Computed values

| formula | symmetry | functional | result |
|---|---|---|---|
| Pt5CdP | P4/mmm | r2SCAN meta-GGA | interband part of Im ε(ω) at a photon energy of 0.5 eV 34; interband part of Im ε(ω) at a photon energy of 0.75 eV 39; interband part of Im ε(ω) at a photon energy of 1 eV 54; interband part of Im ε(ω) at a photon energy of 1.25 eV 40; interband part of Im ε(ω) at a photon energy of 1.5 eV 31; interband part of Im ε(ω) at a photon energy of 2 eV 29 |
| CaNi9Si3 | C2/m | r2SCAN meta-GGA | interband part of Im ε(ω) at a photon energy of 3 eV 9.5; interband part of Im ε(ω) at a photon energy of 5 eV 6.1 |
| SrY3 | P-6m2 | r2SCAN meta-GGA | interband part of Im ε(ω) at a photon energy of 0.5 eV 34; interband part of Im ε(ω) at a photon energy of 0.75 eV 33; interband part of Im ε(ω) at a photon energy of 1 eV 23; interband part of Im ε(ω) at a photon energy of 1.25 eV 23; interband part of Im ε(ω) at a photon energy of 1.5 eV 21; interband part of Im ε(ω) at a photon energy of 2 eV 18 |
| Y4Sb2AsTe | P2/m | r²SCAN+rVV10 | interband part of Im ε(ω) at a photon energy of 0.5 eV 2.4; interband part of Im ε(ω) at a photon energy of 0.75 eV 0.62; interband part of Im ε(ω) at a photon energy of 1 eV 0.76; interband part of Im ε(ω) at a photon energy of 1.25 eV 4.0; interband part of Im ε(ω) at a photon energy of 1.5 eV 6.1; interband part of Im ε(ω) at a photon energy of 2 eV 8.0 |
| CaAg4Al | Cmmm | r2SCAN meta-GGA | interband part of Im ε(ω) at a photon energy of 0.5 eV 51; interband part of Im ε(ω) at a photon energy of 0.75 eV 27; interband part of Im ε(ω) at a photon energy of 1 eV 20; interband part of Im ε(ω) at a photon energy of 1.25 eV 13; interband part of Im ε(ω) at a photon energy of 1.5 eV 12; interband part of Im ε(ω) at a photon energy of 2 eV 7.5 |
| Zr2Ru12P7 | P-6 | r2SCAN meta-GGA | interband part of Im ε(ω) at a photon energy of 3 eV 20; interband part of Im ε(ω) at a photon energy of 5 eV 13 |
| Ca2IrAgN | P4/mmm | r2SCAN meta-GGA | interband part of Im ε(ω) at a photon energy of 3 eV 8.5; interband part of Im ε(ω) at a photon energy of 5 eV 3.3 |
| LaIrPdGe2 | P4/nmm | r2SCAN meta-GGA | interband part of Im ε(ω) at a photon energy of 0.5 eV 42; interband part of Im ε(ω) at a photon energy of 0.75 eV 36; interband part of Im ε(ω) at a photon energy of 1 eV 27; interband part of Im ε(ω) at a photon energy of 1.25 eV 21; interband part of Im ε(ω) at a photon energy of 1.5 eV 20; interband part of Im ε(ω) at a photon energy of 2 eV 14 |
| Sc4AuC2Sb | P-6m2 | r2SCAN meta-GGA | interband part of Im ε(ω) at a photon energy of 3 eV 11; interband part of Im ε(ω) at a photon energy of 5 eV 6.7 |
| Sr2Mg3Au4Al | P-4m2 | r2SCAN meta-GGA | interband part of Im ε(ω) at a photon energy of 0.5 eV 97; interband part of Im ε(ω) at a photon energy of 0.75 eV 57; interband part of Im ε(ω) at a photon energy of 1 eV 37; interband part of Im ε(ω) at a photon energy of 1.25 eV 26; interband part of Im ε(ω) at a photon energy of 1.5 eV 20; interband part of Im ε(ω) at a photon energy of 2 eV 12 |
| Cu2HgGeTe2Se2 | C2 | r²SCAN+rVV10 | interband part of Im ε(ω) at a photon energy of 3 eV 8.8; interband part of Im ε(ω) at a photon energy of 5 eV 8.7 |
| ZrNiAl3 | Pnma | r2SCAN meta-GGA | interband part of Im ε(ω) at a photon energy of 3 eV 17; interband part of Im ε(ω) at a photon energy of 5 eV 12 |